orthorhombic ZnFe₅ (010) surface in Cmmm, film thickness 5.9 Å by MS-PBEl => work function 4.6 eV
monoclinic Nb₆Ti₂Zr (100) surface in C2/m, film thickness 9.6 Å by PBEsol => work function 3.6 eV
AuO in P21/c, (110) surface, 10.9 Å film by r2SCAN => work function 6.4 eV
rhombohedral Sc₂PAs (112̄0) surface in R3̄m, film thickness 7.5 Å by r2SCAN => work function 4.2 eV
cubic IrTi₃ (110) surface in Fm3̄m, film thickness 8.8 Å by HSE06 => work function 4.3 eV
tetragonal AgAu₈ (110) surface in I4/mmm, film thickness 18.3 Å by r2SCAN+SOC => work function 5.1 eV
trigonal MoVP₂ (101̄0) surface in P3̄m1, film thickness 10.9 Å by PBEsol => work function 4.8 eV
Ni2B in Pnma, (001) surface, 6.2 Å film by LDA => work function 5.1 eV
tetragonal SnZrMg (001) surface in P4/nmm, film thickness 7.8 Å by HSE06 => work function 4.2 eV
hexagonal HfN (hafnium(III) nitride) in P6₃/mmc, (101̄0) surface, film thickness 8.1 Å by rev-vdW-DF2 => work function 3.8 eV [experiment: HfN (Fm-3m): work function = 3.7 eV]
CaPtP in P213, (001) surface, 9.3 Å film by r2SCAN+SOC => work function 3.9 eV
ZrTiAs2 in R3m, (11-20) surface, 7.3 Å film by r2SCAN => work function 4.2 eV
hexagonal Au₂ScMg (112̄0) surface in P6₃/mmc, film thickness 11.3 Å by vdW-DF2 => work function 3.7 eV
orthorhombic Pt₂FeV (100) surface in Pmmn, film thickness 8.6 Å by PBEsol (remark: doubtful) => work function 5.1 eV
Zr3Rh2PdAl3 in P-62m, (10-10) surface, 12.3 Å film by PBEsol => work function 4.0 eV
Y6P5As in C2/m, (010) surface, 17.9 Å film by HSE06 => work function 3.9 eV
AgPt, thin film exposing the (110) face, thickness ≈ 8 Å, indexed as {100} in the underlying cubic cell, Au substituted for the outermost Ag by PBEsol => work function 5.4 eV
cubic GaCoRhNb (110) surface in F4̄3m, film thickness 8.6 Å by BEEF-vdW (remark: doubtful) => work function 4.6 eV
tetragonal Sn₆Ni₄Ca (001) surface in I4̄2m, film thickness 14.0 Å by PBEsol => work function 4.4 eV
SrAg2SbAs in P4/nmm, (100) surface, 11.5 Å film by MS1 => work function 4.1 eV
D03 WTa₃ (110) surface in Fm3̄m, film thickness 4.6 Å by r2SCAN+SOC => work function 4.6 eV
monoclinic Sc₅MgSe₆ (010) surface in C2/m, film thickness 11.5 Å by HSE06 => work function 3.0 eV
monoclinic Ba₄TeI₄ (010) surface in C2/m, film thickness 4.9 Å by r2SCAN => work function 2.1 eV
NbMoSe2Te2 in Cm, sheet, 1 layer by r2SCAN+D3(BJ) (remark: doubtful) => work function 5.0 eV